DFT results

RPBE//r2SCAN+rVV10 predicts that the reaction O-H* + WF6 → O-WF5* + HF (first ligand exchange) on α-cristobalite SiO2(101) with 2.4 OSiMe3 and 2.4 OH per nm² (in-plane supercell area of 1.63 nm²) (remark: r2SCAN+rVV10 missed its lab check on barriers) has an E(TS) − E(adsorbed reactants) of 1.59 eV, a TS energy relative to isolated reactants of 2.31 eV, a reverse barrier from the adsorbed products of 1.28 eV and an overall energy barrier including desorption (largest rise from any state to a subsequent one) of 2.31 eV.

HSE06-D3(BJ)//r2SCAN+rVV10 gives the ligand transfer F* + SiHCl3 → Cl* + SiHFCl2, which hands Cl to a top Zn atom (originally bonded to 4 F and 1 O) on fluorinated w-ZnO(10-10) (11.9 F/nm²) (surface area of 1.34 nm² per cell) (remark: r2SCAN+rVV10 missed its lab check on barriers; a higher saddle may lie on the way; the saddle covers only a later part of the step; the surface is metastable, as it has a lower form) a forward activation barrier starting from the adsorbed reactant of 0.57 eV and a transition state energy with respect to the separated reactants of 0.02 eV.

rev-vdW-DF2//r2SCAN+rVV10 predicts that the etch step (*N)3SiF + HF(g) → (*N)2SiF2 + *NH (HF breaking the Si-N back bond, with a neighbouring group of the surface as the proton's relay) on a-Si3N4 surface model with 4.3 NH2 sites and 4.3 NH sites per nm² (Si center, neighbors before reaction F (1.61 Å), N (1.74 Å), N (1.74 Å) and N (1.75 Å), scission of the 1.74 Å bond, 1.16 nm² cell) (remark: r2SCAN+rVV10 missed its lab check on barriers; a higher saddle may lie on the way; a proton is already shared or passed in the adsorbed state; its edge-sharing tetrahedra may be unusually reactive; one patch of a glass that a learned potential made; one site of one small amorphous model; the saddle covers only a later part of the step; the surface is metastable, as it has a lower form) has an E(TS) − E(adsorbed reactants) of 2.00 eV.

rev-vdW-DF2//r2SCAN+rVV10 predicts that the reaction O-H* + Ti(NMe2)4 → O-Ti(NMe2)3* + HNMe2 (first ligand exchange) on Si(111), with one OH on each top Si atom (in-plane supercell area of 1.15 nm²) (remark: r2SCAN+rVV10 missed its lab check on barriers; the saddle may be that of another motion) has an activation barrier from an intermediate of 0.10 eV, a TS energy relative to isolated reactants of -0.79 eV, a reverse barrier from the adsorbed products of 0.96 eV and an overall energy barrier including desorption (largest rise from any state to a subsequent one) of 0.49 eV.

HSE06-D3(BJ)//r2SCAN+rVV10 gives the etch step H(g) → H (on its neighbour C), with the surface's C-C parted (the first reaction of H• near the C-C back bond of (*C)2(*CH)CH) on diamond(100)-(2×1), with one H on each dimer atom (1.01 nm² cell) (remark: this method missed its lab check on barriers; another bond may react more easily; semilocal DFT tends to lower or remove radicals' barriers) a forward activation barrier starting from the adsorbed reactant of 1.59 eV, a transition state energy with respect to the separated reactants of 1.58 eV, an energy barrier for the back reaction of 0.84 eV and a maximum energy climb along the reaction path, from any state to a later one of 1.59 eV.

ωB97M-V//r2SCAN+rVV10 predicts that the reaction H* + H* → H2(g) (recombinative desorption) at two bonded surface atoms (In-H and As-H) on otherwise unpassivated InAs(110) surface (A = 1.57 nm² per surface cell) (remark: r2SCAN+rVV10 missed its lab check on barriers) has an E_act of 1.66 eV and a reverse barrier from the adsorbed products of 1.73 eV.

HSE06-D3(BJ)//r2SCAN+rVV10 predicts that the etch step *PH2 + *PH → *P + PH3(g) (PH3 forming from PH2 and a neighbouring PH; once the site has reacted with 3 HF) on clean InP(110) (surface area of 1.47 nm² per cell) (remark: not checked against measurements; a higher saddle may lie on the way; the initial surface may have a lower form; the reference surface relaxed to a lower form; the saddle covers only a later part of the step) has an E_act of 1.24 eV.

rev-vdW-DF2//r2SCAN+rVV10 gives the etch step (*Ge)(*GeH)2Ge• + CF4(g) → (*Ge)(*GeH)2GeF + CF3(g) (the dangling bond taking F from CF4) on (110) surface of germanium with every outermost atom terminated by a single hydrogen atom (simulation cell of 1.36 nm²) (remark: r2SCAN+rVV10 missed its lab check on barriers; semilocal DFT tends to lower or remove radicals' barriers) an E(TS) − E(adsorbed reactants) of 1.25 eV, a TS energy relative to isolated reactants of 1.13 eV, a reverse barrier from the adsorbed products of 0.59 eV and an overall energy barrier (largest increase from any state to a subsequent one, including desorption) of 1.25 eV.

rev-vdW-DF2//r2SCAN+rVV10 predicts that the reaction OH* → O* + H* (decomposition of an adsorbed fragment; the group's H moves to a surface Si atom that is two bonds from its site, and its O atom bonds to a surface Ge atom that is bonded to its site) at the two atoms of one dimer (Si-OH and Si-H) on Si0.5Ge0.5(001)-(2×1) at the Si in-plane lattice parameter (ε = −2.0%), otherwise clean (A = 2.36 nm² per surface cell) (remark: r2SCAN+rVV10 missed its lab check on barriers; one random arrangement of the alloy) has an E_act of 1.39 eV and an activation energy for the back reaction of 1.14 eV.

r2SCAN+rVV10 predicts that the etch step *Ga + *AsH2 + HCl(g) → *Ga-Cl + AsH3(g) (HCl turning AsH2 into AsH3, with its Cl going to Ga; once the site has reacted with 2 HCl) on bare In0.5Ga0.5As(110) (1.46 nm² cell) (remark: not checked against measurements; a barrierless path may exist; a lower path may exist; the alloy is an ordered stand-in) has an E(TS) − E(adsorbed reactants) of 0.74 eV, a TS energy relative to isolated reactants of 0.16 eV and a reverse barrier from the adsorbed products of 0.32 eV.

RPBE//r2SCAN+rVV10 gives the reaction CH3(g) + H* → CH4(g) (abstraction by a radical) at a surface N adatom on H-covered 2×2 InN(0001) with adsorbed N adatoms (A = 1.30 nm² per surface cell) (remark: r2SCAN+rVV10 missed its lab check on barriers; a higher saddle may lie on the way; an electron probably moves on adsorption; the barrier may be largely the molecule's release from another site; the surface has already gained unpaired spins) a surface reaction barrier from the adsorbed reactant, E_act of 0.78 eV.

rev-vdW-DF2//r2SCAN+rVV10 predicts that the reaction H2O(g) + H* → OH* + H2(g) (exchange with a surface group; the molecule's H atom bonds to the surface group's H atom, and the rest of the molecule stays on the surface) at a surface Al atom on otherwise pristine AlN(11-20) surface (in-plane supercell area of 1.07 nm²) (remark: not checked against measurements; a lower path may exist; the saddle may be that of another motion) has an E(TS) − E(adsorbed reactants) of 1.26 eV, a TS energy relative to isolated reactants of -0.71 eV, a reverse barrier from the adsorbed products of 0.14 eV and an overall energy barrier including desorption (largest rise from any state to a subsequent one) of 1.34 eV.

RPBE//r2SCAN+rVV10 gives the etch step *NiBr + *Br → NiBr2(g) (the Ni is an adatom, and takes Br from the terrace) on Ni(111) with 1.2 Br per nm² on its terrace (0.83 nm² cell) (remark: not checked against measurements; a higher saddle may lie on the way) an E_act of 0.06 eV and a reverse barrier from the adsorbed products of 0.17 eV.

HSE06-D3(BJ)//r2SCAN+rVV10 gives the reaction O-H* + SiCl4 → O-SiCl3* + HCl (first ligand exchange) on hydroxylated monoclinic HfO2(-111) surface bearing 2.3 terminal OH, 2.3 bridging OH and 2.3 H2O per nm² (in-plane supercell area of 1.31 nm²) (remark: r2SCAN+rVV10 missed its lab check on barriers; a higher saddle may lie on the way; other bonds change too; the saddle covers only part of the step) an E(TS) − E(adsorbed reactants) of 0.81 eV, a TS energy relative to isolated reactants of -0.31 eV and an overall energy barrier including desorption (largest rise from any state to a subsequent one) of 1.63 eV.

r2SCAN+rVV10 predicts that the reaction SiH3CH3(g) → SiH2CH3* + H* (dissociative adsorption; SiH2CH3 goes to the C atom and H to the Si atom) at two bonded surface atoms (bare Si and bare C) on 4H-SiC(11-20) with all other surface sites terminated by H (in-plane supercell area of 1.07 nm²) (remark: this method missed its lab check on barriers) has an E(TS) − E(adsorbed reactants) of 0.26 eV, a TS energy relative to isolated reactants of -0.34 eV, a backward energy barrier of 2.39 eV and a largest energy rise from any state to any later state along the reaction coordinate of 0.26 eV.

r2SCAN+rVV10 predicts that the ligand transfer F* + HCOOH → HCOO* + HF, which hands HCOO to a top In atom (originally bonded to 6 F) on InF3(01-12) facet (surface area of 1.17 nm² per cell) (remark: this method missed its lab check on barriers; a lower path may exist; the barrier may be largely the molecule's release from another site) has a forward activation barrier starting from the adsorbed reactant of 1.00 eV, a transition state energy with respect to the separated reactants of -0.19 eV and a reverse barrier from the adsorbed products of 0.26 eV.

rev-vdW-DF2//r2SCAN+rVV10 gives the reaction O-H* + WF6 → O-WF5* + HF (first ligand exchange) on (0001) surface of α-Al2O3, hydroxylated with 5.1 terminal and 5.1 bridging OH per nm² (in-plane supercell area of 1.37 nm²) (remark: r2SCAN+rVV10 missed its lab check on barriers; a lower path may exist) an E(TS) − E(adsorbed reactants) of 0.77 eV, a TS energy relative to isolated reactants of -0.03 eV, a reverse barrier from the adsorbed products of 1.45 eV and an overall energy barrier including desorption (largest rise from any state to a subsequent one) of 0.94 eV.

HSE06-D3(BJ)//r2SCAN+rVV10 gives the reaction PH3(g) + CH3* → PH2* + CH4(g) (exchange with a surface group; the molecule's H atom bonds to the surface group's C atom, and the rest of the molecule stays on the surface) at a surface Ga atom at the trench's edge on otherwise clean GaAs(001)-β2(2×4) (a neighbouring As bears H, 2.55 nm² cell) (remark: not checked against measurements) a surface reaction barrier from the adsorbed reactant, E_act of 1.39 eV, an ETS relative to separated reactants of 0.43 eV and a reverse barrier from the adsorbed products of 0.99 eV.

RPBE//r2SCAN+rVV10 predicts that the etch step CH3F(g) → CH3 (on 1 S) + F (on 1 Zn) (CH3F breaking its C-F bond) on zinc-blende-structure ZnS(110), clean (surface area of 1.22 nm² per cell) (remark: not checked against measurements) has a forward activation barrier starting from the adsorbed reactant of 1.30 eV, a transition state energy with respect to the separated reactants of 1.33 eV, an energy barrier for the back reaction of 1.18 eV and a maximum energy climb along the reaction path, from any state to a later one of 1.33 eV.

ωB97M-V//r2SCAN+rVV10 gives the reaction OH* + MeOH → OMe* + H2O (surface group's replacement) on hydroxylated bixbyite In2O3(111), with 3.4 bridging OH per nm² (1.78 nm² cell) (remark: not checked against measurements; the barrier may be largely the molecule's release from another site) a surface reaction barrier from the adsorbed reactant, E_act of 0.49 eV, an ETS relative to separated reactants of -0.65 eV, an Ea,rev (from an intermediate) of 0.29 eV and an overall energy barrier including desorption (largest rise from any state to a later one) of 1.09 eV.

r2SCAN+rVV10 gives the reaction C2H5* + H* → C2H6(g) (recombinative desorption) at two top atoms that face each other across a trough (Ga-C2H5 and Sb-H) on otherwise unpassivated GaSb(110) surface (A = 1.58 nm² per surface cell) (remark: this method missed its lab check on barriers) an E_act of 0.98 eV and a reverse barrier from the adsorbed products of 1.94 eV.

RPBE//r2SCAN+rVV10 predicts that the reaction Cu(acac)2 → Cu(acac)* + acac* (dissociative adsorption) on Co(0001) clean surface (A = 0.84 nm² per surface cell) (remark: r2SCAN+rVV10 missed its lab check on barriers; a barrierless path may exist; a higher saddle may lie on the way; crowded by its periodic images; the saddle covers only a later part of the step) has a surface reaction barrier from the adsorbed reactant, E_act of 0.05 eV, an ETS relative to separated reactants of 0.72 eV and an overall barrier height, largest energy difference between any state and a later, higher one of 0.72 eV.

rev-vdW-DF2 on r2SCAN+rVV10 geometries predicts that the reaction Al-N + NH3 → Al-NH2 + H-N of one molecule with one Al-N bond in non-crystalline Al3O3N (single typical site, bond length 1.91 Å, target Al coordination: 1 O and 3 N, leaving N coordination: 4 Al, angles to the bond at N: 87°, 113°, 114°) (remark: barely checked against measurements; a learned potential made the glass; other bonds change too; probably about 0.2 eV too low, to judge by coupled cluster on molecules; the search is unsure in glasses with a metal; includes the molecule's move from another atom, where it may react more easily; the attacked bond doesn't fully break) has an activation energy relative to the molecule's lowest-energy state next to the bond of 1.54 eV.

rev-vdW-DF2//r2SCAN+rVV10 gives the reaction Br* + H* → HBr(g) (recombinative desorption) at neighbouring atoms of two dimers in one row (Ge-Br and Sn-H) on otherwise H-covered Ge(001)-2×1 (2.56 nm² cell) (remark: r2SCAN+rVV10 missed its lab check on barriers; the saddle may be that of another motion) an E_act of 1.38 eV, a reverse barrier from the adsorbed products of 0.02 eV and an overall energy barrier including desorption (largest rise from any state to a later one) of 1.70 eV.